DFT results

decomposition of surface-bound SiH3OH to SiH2OH* and H* on Ru/Si-terminated CsCl-type RuSi (110) by RPBE//rev-vdW-DF2 (remark: not checked against measurements) => ΔE_rxn (species adsorbed separately) 0.04 eV
Mo (Im-3m), Br migration by the interstitial mechanism, under 1 bar each of HBr and H2, as if the solution stayed dilute and no compound formed by PBEsol + harmonic transition-state theory on rescaled r2SCAN geometries and vibrations (remark: not checked against measurements; the small cell strains the interstitial, raising its energy; the small cell strains the saddle, raising its energy; rough, as the barrier is comparable to kT) => common logarithm of the permeability coefficient in atoms per metre per second at 100 °C -100.5, common logarithm of the permeability coefficient in atoms per metre per second at 400 °C -48.4, common logarithm of the permeability coefficient in atoms per metre per second at 800 °C -24.2
ZrCl (#166) by optB88-vdW//rev-vdW-DF2 (remark: not checked against measurements) => enthalpy of formation -1.49 eV per atom [lab value: formation enthalpy -63 kcal/mol (single crystal, 298.15 K)]
aqueous cleavage of the As-O bond of As(OH)2-OAs(OH)2 (a cluster model of the native oxide of a III-V compound of As) by HF2⁻, direct reaction in 1 M etchant without forming an adduct, 3 extra explicit solvent waters by ωB97M-V/C-PCM//B3LYP-D4 (remark: this method missed its lab check) => Gibbs free energy barrier at 25 °C (largest rise from the reactants or any preceding minimum) 49.8 kJ mol⁻¹, log10 of the per-bond transition state theory rate in s⁻¹ at 25 °C in 1 M etchant 4.1
gas-phase reaction TiCp(NMe2)3 + SiH4 → TiCpH(NMe2)2 + SiH3(NMe2) by ωB97M(2)//PBE0-D3(BJ) (remark: not checked against measurements; a lower saddle may have been missed) => one-step enthalpic barrier at 298 K, measured from the isolated reactants 81.2 kJ mol⁻¹
SiH2Cl* -> SiH2* + Cl* on RhSi(011) with the MnP structure, Si-terminated, in the b < a < c setting by optB88-vdW//rev-vdW-DF2 (remark: the same calculation in rev-vdW-DF2 missed its lab check) => forward activation barrier from the adsorbed reactant 0.07 eV
Ag at the Cu Σ3 (112)[1-10] symmetric tilt GB (fcc), areal solute density 1/0.63 nm⁻² by RPBE (remark: the same calculation in r2SCAN missed its lab check) => solute binding energy at the most stable site relative to a substitutional site in bulk Cu, negative if bound -0.23 eV
Ti at the coincidence interface of Ru(0001) with Ti(0001), 1 solute per 1.01 nm², 16:13 surface unit cell match, twist angle 13.9°, Ti strain 2.2% and 2.2% by r2SCAN meta-GGA (remark: not checked against measurements; an idealized interface, with no sites tried inside the Ti; the conductor would break within itself first) => E(solute on Ti fracture surface) − E(substitutional solute in bulk Ru) 1.89 eV